FeY₆Sb₂ (space group P6̄2m, No. 189); HSE12; total magnetic moment per atom: 0.09 μB/atom
V₃S₃Se₂Te (space group P3m1, No. 156); optPBE-vdW; total magnetic moment per atom: 0.27 μB/atom